DFT results

## rhombohedral ordered InTe0.5Se0.5 (R3m)
PBE+D3(BJ) results
shear modulus (Hill average): 13.35 GPa
Young's modulus (Hill average): 34.04 GPa
elastic constant C11: 54.54 GPa
elastic constant C12: 16.24 GPa
elastic constant C13: 15.03 GPa
elastic constant C33: 32.48 GPa